We ran HSE06 on H interstitial near the SiO2–Si(111) interface (0.1 Å into the amorphous SiO2 from interface 1, bonded to 2 Si at charge +1, bonded to 1 Si at charge -1) (remark: one site in one model; a metastable level; its rebonding leaves an atom further out short of a bond; this method missed its lab check) and found that its transition level above valence band of Si (0/-1) is 0.51 eV, its transition level below conduction band of Si (0/-1) is 0.62 eV, its transition level above valence band of amorphous SiO2 (0/-1) is 4.01 eV and its transition level below conduction band of amorphous SiO2 (0/-1) is 3.46 eV.